Task: estimate the r2SCAN and r2SCAN+rVV10 result for Ba2GaS5Sc (No. 36) (remark: signs depend on the cell's orientation).
Answer: linear electrooptic coefficient r42 (electronic only) -0.72 pm/V, linear electrooptic coefficient r23 (electronic only) -0.71 pm/V, linear electrooptic coefficient r13 (electronic only) 0.97 pm/V, linear electrooptic coefficient r33 (electronic only) -0.54 pm/V and linear electrooptic coefficient r51 (electronic only) 1.07 pm/V

Task: estimate the DFT-r2SCAN result for La3Y13O24 (C2) (remark: signs depend on the cell's orientation).
Answer: linear electrooptic coefficient r32 (electronic only) -0.12 pm/V, linear electrooptic coefficient r61 (electronic only) 0.19 pm/V, linear electrooptic coefficient r12 (electronic only) 0.19 pm/V, linear electrooptic coefficient r43 (electronic only) -0.12 pm/V, linear electrooptic coefficient r22 (electronic only) -0.02 pm/V and linear electrooptic coefficient r41 (electronic only) 0.01 pm/V

Q: What does r2SCAN and r2SCAN+rVV10 give for GaInSe2Te2Zn (No. 1) (remark: signs depend on the cell's orientation)?
A: The linear electrooptic coefficient r52 (electronic only) is -3.99 pm/V, the linear electrooptic coefficient r41 (electronic only) is -3.88 pm/V, the linear electrooptic coefficient r63 (electronic only) is -4.09 pm/V, the linear electrooptic coefficient r43 (electronic only) is -0.52 pm/V, the linear electrooptic coefficient r22 (electronic only) is -0.40 pm/V and the linear electrooptic coefficient r32 (electronic only) is -0.53 pm/V.

Q: What does DFT-r2SCAN give for PKU-5 (Al4B6O15) (remark: signs depend on the cell's orientation)?
A: The linear electrooptic coefficient r33 (electronic only) is -0.65 pm/V, the linear electrooptic coefficient r13 (electronic only) is 0.47 pm/V, the linear electrooptic coefficient r51 (electronic only) is 0.43 pm/V, the linear electrooptic coefficient r11 (electronic only) is 0.33 pm/V, the linear electrooptic coefficient r22 (electronic only) is -0.01 pm/V and the linear electrooptic coefficient r41 (electronic only) is 0.00 pm/V.

Q: What does DFT-r2SCAN give for Al2La6S14Si (No. 143) (remark: signs depend on the cell's orientation)?
A: The linear electrooptic coefficient r33 (electronic only) is 0.15 pm/V, the linear electrooptic coefficient r11 (electronic only) is -0.24 pm/V, the linear electrooptic coefficient r22 (electronic only) is -0.12 pm/V, the linear electrooptic coefficient r13 (electronic only) is -0.13 pm/V, the linear electrooptic coefficient r41 (electronic only) is 0.00 pm/V and the linear electrooptic coefficient r51 (electronic only) is -0.14 pm/V.

Task: estimate the DFT-r2SCAN result for B3La2Na3O9 (No. 38) (remark: signs depend on the cell's orientation).
Answer: linear electrooptic coefficient r33 (electronic only) -0.80 pm/V, linear electrooptic coefficient r51 (electronic only) 0.75 pm/V, linear electrooptic coefficient r13 (electronic only) 0.74 pm/V, linear electrooptic coefficient r23 (electronic only) 0.24 pm/V and linear electrooptic coefficient r42 (electronic only) 0.24 pm/V

Q: What does DFT-r2SCAN give for Cu6S8WZr (No. 216) (remark: signs depend on the cell's orientation)?
A: The linear electrooptic coefficient r41 (electronic only) is -0.14 pm/V.

Q: What does DFT-r2SCAN give for Lu7YO12 (I212121) (remark: signs depend on the cell's orientation)?
A: The linear electrooptic coefficient r52 (electronic only) is -0.04 pm/V, the linear electrooptic coefficient r41 (electronic only) is -0.04 pm/V and the linear electrooptic coefficient r63 (electronic only) is -0.04 pm/V.

Q: What does DFT-r2SCAN give for ordered Hf0.25Zr0.75O2 (No. 1) (remark: signs depend on the cell's orientation)?
A: The linear electrooptic coefficient r32 (electronic only) is 0.92 pm/V, the linear electrooptic coefficient r22 (electronic only) is -1.51 pm/V, the linear electrooptic coefficient r12 (electronic only) is 0.47 pm/V, the linear electrooptic coefficient r43 (electronic only) is 0.91 pm/V, the linear electrooptic coefficient r61 (electronic only) is 0.50 pm/V and the linear electrooptic coefficient r33 (electronic only) is -0.03 pm/V.

Q: What does DFT-r2SCAN give for Sc3InS6 (R3) (remark: signs depend on the cell's orientation)?
A: The linear electrooptic coefficient r33 (electronic only) is 0.63 pm/V, the linear electrooptic coefficient r51 (electronic only) is 0.12 pm/V, the linear electrooptic coefficient r22 (electronic only) is -0.63 pm/V, the linear electrooptic coefficient r11 (electronic only) is -0.05 pm/V, the linear electrooptic coefficient r41 (electronic only) is 0.00 pm/V and the linear electrooptic coefficient r13 (electronic only) is 0.12 pm/V.

Q: What does DFT-r2SCAN give for CaLa4O13Si3 (No. 173) (remark: signs depend on the cell's orientation)?
A: The linear electrooptic coefficient r33 (electronic only) is 0.30 pm/V, the linear electrooptic coefficient r13 (electronic only) is -0.16 pm/V, the linear electrooptic coefficient r41 (electronic only) is 0.00 pm/V and the linear electrooptic coefficient r51 (electronic only) is -0.16 pm/V.

Q: What does DFT-r2SCAN give for GePtS (No. 29) (remark: signs depend on the cell's orientation)?
A: The linear electrooptic coefficient r33 (electronic only) is 0.93 pm/V, the linear electrooptic coefficient r51 (electronic only) is -0.33 pm/V, the linear electrooptic coefficient r42 (electronic only) is -0.34 pm/V, the linear electrooptic coefficient r13 (electronic only) is -0.34 pm/V and the linear electrooptic coefficient r23 (electronic only) is -0.35 pm/V.

Task: estimate the DFT-r2SCAN result for orthorhombic AlF6Li3 (remark: signs depend on the cell's orientation).
Answer: linear electrooptic coefficient r23 (electronic only) -0.02 pm/V, linear electrooptic coefficient r42 (electronic only) -0.02 pm/V, linear electrooptic coefficient r33 (electronic only) 0.00 pm/V, linear electrooptic coefficient r13 (electronic only) 0.00 pm/V and linear electrooptic coefficient r51 (electronic only) 0.00 pm/V

Q: What does DFT-r2SCAN give for B6ClK3O10 (No. 160) (remark: signs depend on the cell's orientation)?
A: The linear electrooptic coefficient r22 (electronic only) is -0.70 pm/V, the linear electrooptic coefficient r13 (electronic only) is 0.04 pm/V, the linear electrooptic coefficient r51 (electronic only) is 0.04 pm/V and the linear electrooptic coefficient r33 (electronic only) is -0.31 pm/V.

Q: What does r2SCAN and r2SCAN+rVV10 give for ordered YAgTe1.5S0.5 (No. 8) (remark: signs depend on the cell's orientation)?
A: The linear electrooptic coefficient r33 (electronic only) is -3.17 pm/V, the linear electrooptic coefficient r11 (electronic only) is 3.25 pm/V, the linear electrooptic coefficient r42 (electronic only) is -0.86 pm/V, the linear electrooptic coefficient r23 (electronic only) is -0.80 pm/V, the linear electrooptic coefficient r31 (electronic only) is -0.71 pm/V and the linear electrooptic coefficient r53 (electronic only) is -0.68 pm/V.

Task: estimate the DFT-r2SCAN result for CaN2Si (No. 122) (remark: signs depend on the cell's orientation).
Answer: linear electrooptic coefficient r63 (electronic only) -0.98 pm/V and linear electrooptic coefficient r41 (electronic only) -1.01 pm/V